Ni2PtF8 (C2/m, #12) / LDA+U (remark: not the ground state) / net moment 0.36 μB per atom
YTaO4 (I41md), (110) surface, 7.3 Å film / DFT-PBEsol / calculated band gap 3.54 eV [measured: bulk YTaO4 (phase not stated): optical gap = 5.1 eV (absorbance spectrum)]
(110)-oriented Sc3Pd2 surface (P4/mmm, #123), film thickness 6.9 Å / DFT-PBEsol / work function 3.53 eV
(001)-oriented TiSe2 surface (Fd-3m, #227), film thickness 5.0 Å / PET-MAD-S 1.6+D3(BJ) (machine-learned potential) / surface energy 0.60 J/m²
NiBiSe, (001) film, about 9 Å thick, with Sb for the outermost Bi / HISS / calculated band gap 0.00 eV
(11-20)-oriented WMoSi2C4 surface (P3m1, #156), film thickness 7.7 Å / optB88-vdW (remark: doubtful: the gap is so narrow that the bands may be crossed or inverted) / calculated smallest direct gap 0.153 eV
ScAuGa (P-62m, #189) / PET-OMat-S (machine-learned potential) / shear modulus (Hill average) 45.01 GPa / Young's modulus (Hill average) 117.4 GPa / elastic constant C11 171.6 GPa / elastic constant C12 62.33 GPa / elastic constant C13 85.33 GPa / elastic constant C33 107.3 GPa
Ta3Mo4Cr (P4/mmm) / DFT-HSE06 / calculated band gap 0.00 eV
ScPdGa (P-6m2, #187) / MACE-MPA-0 (machine-learned potential) / bulk modulus 93 GPa
Cs2NbCl4I2 (I4/mmm, #139), v_Nb^{0} defect, cell size N_atoms = 36 / r²SCAN+SOC / density of states within about 0.4 eV of the Fermi level 0.520 states/eV per atom
(11-20)-oriented Ag2Cu7 surface (P-31m, #162), film thickness 4.6 Å / r²SCAN+D3(BJ)-ATM / density of states within about 0.2 eV of the Fermi level 0.382 states/eV per atom
Ba2PI (R-3m, #166) / DFT-PBEsol / energy of formation -1.54 eV per atom
Mg4Pt2GaSi (P-6m2) / DFT-r2SCAN / density of states within about 0.2 eV of the Fermi level 0.150 states/eV per atom
MnRu2As (Fm-3m, #225) / DFT-PBEsol / net moment 0.99 μB per atom
Ti2Mo3Si3 (C2/c, #15), Ag_Ti defect, 1/8 substitution / DFT-r2SCAN / substitution energy 2.85 eV
WCoRh7 (Fmm2, #42) / DFT-HSE06 / calculated band gap 0.00 eV